Calculated properties

With PBEsol+U, we obtain for tetragonal DySnO (space group #129) (remark: not the ground state) a D(E) averaged from about 0.2 eV below to about 0.2 eV above EF of 0.205 states/eV per atom, a spin polarisation in the vicinity of the Fermi level of -2.14 % and a maximum local spin moment of 4.938 μB.